Calculated properties

Q: What does r²SCAN give for a neutral Co antisite on the Ga site (Co$_{Ga}$) in SrCo$_{2}$Ga$_{2}$ (I4/mmm) (25-atom supercell)?
A: The density of states within about 0.4 eV of the Fermi energy is 0.659 states/eV per atom, the spin polarisation near the Fermi level is -28.43 %, the net magnetic moment of the simulation cell (spin only) is 14.1 μ_B and the maximum spin magnetic moment on a single atom is 1.854 μ_B.